- H2HgNCl (space group Pmma), -1% uniaxial strain along [010]: SCAN+rVV10 volume per atom 14.9 Å^3/atom
- tantalum zirconium carbide TaZrC (space group P3m1), on the lattice of HfZrC: PET-OMAD-S (machine-learned potential) lowest zone-center optical phonon frequency (negative if imaginary) 162.0 cm^-1
- NaAlSnTe3Se (space group P1): PET-OMat-S (machine-learned potential) volume per atom 36.8 Å^3/atom
- Mg2SeTe (space group P3m1): B1WC calculated direct gap Eg,dir 2.628 eV
- KSiH3 (space group P2_1/m): DFT (r2SCAN) E_form -0.18 eV atom⁻¹
- ZnNS3 (space group C2/m): rVV10 lowest zone-center optical phonon frequency (negative if imaginary) -62.78 cm^-1
- Cu2InGaSe3S (space group Cm): PET-OMat-S (machine-learned potential) transverse acoustic velocity vT in polycrystalline form 2.184 km s⁻¹, θD from the mean sound velocity 256.0 K
- TaNb3C2As2 (space group P3m1): DFT (PBEsol) volume per atom 14.0 Å^3/atom